Simulation summary

ZrCaS3 (R-3, no. 148) / DFT-r2SCAN / calculated band gap 2.37 eV
PbCd7BeSi7As12P4 (P1, no. 1) / B3LYP / calculated band gap 1.41 eV
Fe3Si (I4/mmm) / DFT-r2SCAN / calculated band gap 0.00 eV [expt.: Fe3Si (Fm-3m): band gap = 0 eV (metallic, no gap)]
ErRbO2 (R-3m, no. 166) / DFT-r2SCAN (remark: 4f levels left out) / calculated band gap 4.15 eV
VNbO5 (Pnma, no. 62) / r²SCAN+rVV10 / calculated band gap 2.79 eV
Pb2Ta2O7 (C2) / DFT-HSE06 / calculated band gap 3.80 eV
Bi2VO5 (I4mm) / DFT-HSE06 / calculated band gap 2.52 eV
brownmillerite In2Sr2O5 (Ima2, no. 46) / DFT-HSE06 / calculated band gap 2.31 eV
Hf4Ge2Si4SbTe (Amm2, no. 38) / DFT-r2SCAN / calculated band gap 0.00 eV
GeSeS (P21/c) / DD-RSH-CAM with spin-orbit coupling / calculated band gap 3.27 eV
NaNdS2 (R-3m) / DFT-HSE06 (remark: 4f levels left out) / calculated band gap 3.06 eV
In2SeS2 (R-3m, no. 166) / DFT-HSE06 / calculated band gap 1.06 eV